We ran r2SCAN meta-GGA on Mg1 Pt2 Ti1 in Fm-3m (element: Mg) and found that its average Mg 2p3/2 screening shift is 0.49 eV.